First-principles data

Within DFT (r2SCAN), BaSrH3Cl (space group C2/m) is found to have a calculated bandgap energy of 2.44 eV.
Within r2SCAN+D3(BJ), ordered P2Se0.75S0.25 (space group Cm) is found to have a ρ of 3.458 g cm⁻³, an average nearest-neighbor distance ⟨d_NN⟩ of 2.245 angstrom, an a of 10.53 angstrom, a b of 6.693 angstrom, a c of 7.656 angstrom and a β (conventional cell) of 113.1 °.
CoCu (space group Pm-3m) was studied in DFT (LDA) (remark: without LO-TO splitting), where its top zone-centre optical mode equals 292 cm-1.
BaAgSn3 (space group I4mm) was studied in hybrid DFT (HSE06) (remark: without LO-TO splitting), where its top zone-centre optical mode equals 165 cm-1.
Within PET-MAD-S 1.6 (machine-learned potential), Ge5Pb3C6 (space group Cm) (remark: doubtful: the cell is unstable against strain in DFT) is found to have a bulk modulus K of 61 GPa.
Pb3Sn2SeTe4 (space group I4mm) (at 6 GPa) was studied in DFT (r2SCAN), where its ΔV/V equals -10.81 %.
TeO3 (tellurium(VI) oxide) (space group R-3c) was studied in DFT (PBEsol), where its bulk modulus K equals 98 GPa.
TaRhPt (space group P63/mmc) was studied in DFT (PBEsol) (remark: without LO-TO splitting), where its top zone-centre optical mode equals 220 cm-1.
YZrPtPd (space group F-43m) was studied in hybrid DFT (HSE06), where its density of states N(E) averaged over approximately E_F ± 0.2 eV equals 0.625 states/eV per atom and its average v_F equals 5.116 10⁵ m/s.
Within r2SCAN+D3(BJ)-ATM, ordered CdSe0.25Te0.75 (space group I-42m) (remark: doubtful) is found to have an ε(0) of 10.5.
Within DFT (PBEsol), Mg2Zr3TiO10 (space group Cm) is found to have a speed of sound (shear waves, polycrystal) of 3.772 km/s and an elastic-constant Debye temperature T_D of 537.1 K.
BeZn4Te5 (space group I-4m2) was studied in DFT (PBEsol), where its ε(0) equals 10.9.